| formula | system | functional | remark | potential energy U, with U = 0 for the slab at rest and the projectile infinitely far away [eV] |
|---|---|---|---|---|
| bare Si(100), with buckled dimers (p(2×2)) | one impact of a neutral 25 eV Kr atom, incident along the normal, on a line that passes 1.79 Å from Si at the top and 0.84 Å from Si 1.4 Å below the top, slab at 0 K, at the moment of the greatest force on the projectile | RPBE on r2SCAN geometries | not checked against measurements; one trajectory, not a mean | 8.08 |
| F/W(110) with 14.2 F per nm² added to the bare surface | one impact of a neutral 25 eV Ar atom, incident along the normal, aimed at a point 0.1 Å from the middle of the widest gap between the top atoms, on a line that passes 1.92 Å from F 1.6 Å above the top and 1.74 Å from F 1.2 Å above the top, slab at 0 K, at the moment of the greatest force on the projectile | r2SCAN+rVV10 on r2SCAN geometries | not checked against measurements; one trajectory, not a mean | 16.46 |
| a-SiO2 with 1.4 free OH/nm² | one impact of a neutral 50 eV Ar atom, θ = 75°, impact parameters 1.09 Å to O at 0.7 Å below the top and 0.87 Å to Si at 1.7 Å below the top, T = 0 K, snapshot at maximum force on the projectile | RPBE on r2SCAN geometries | not checked against measurements; one trajectory, not a mean; a learned potential made the glass | 19.88 |
| rearranged form of bare β-Si3N4(0001) | one impact of a neutral 25 eV He atom, incident along the normal, on a line that passes 1.78 Å from N 0.8 Å below the top and 0.46 Å from Si 1.9 Å below the top, slab at 0 K, at the moment of the greatest force on the projectile | r2SCAN+rVV10 on r2SCAN geometries | not checked against measurements; the pseudopotentials make the closest collision's repulsion too low; one trajectory, not a mean | 16.30 |
| initially bare monoclinic HfO2(-111), after adding 10.7 HF per nm² | one impact of a neutral 25 eV Ar atom, normal impact, aimed 0.1 Å from the top Hf atom, perpendicular distances of the path 1.08 Å to F 1.5 Å above the top and 1.79 Å to F 0.9 Å above the top, slab temperature 0 K, at the largest force on the projectile | PBEsol on r2SCAN geometries | not checked against measurements; one trajectory, not a mean | 11.03 |
| uncovered Mo(110) substrate | one impact of a neutral 75 eV Ar atom, incident perpendicular to a 0 K slab, targeted 0.1 Å from the uppermost Mo atom, undeflected path passing 0.10 Å from a top Mo atom and 1.47 Å from one 2.1 Å below the top, at the instant of peak force on the projectile | PBEsol on r2SCAN geometries | not checked against measurements; one trajectory, not a mean | 52.87 |
| single layer of WSe2 | one impact of a neutral 15 eV Ar atom, incident along the normal, aimed at a point 0.1 Å from the highest W atom, on a line that passes 1.84 Å from Se at the top and 1.87 Å from Se at the top, slab at 0 K, at the moment of the greatest force on the projectile | PBEsol on r2SCAN geometries | not checked against measurements; one trajectory, not a mean | 10.23 |
| uncovered Ru(0001) substrate | one impact of a neutral 50 eV Ar atom, incidence along the surface normal, lateral distance 0.77 Å to an Ru at the top and 1.30 Å to an Ru 2.0 Å below the top, slab temperature 0 K, at peak projectile force | RPBE on r2SCAN geometries | not checked against measurements; one trajectory, not a mean | 28.82 |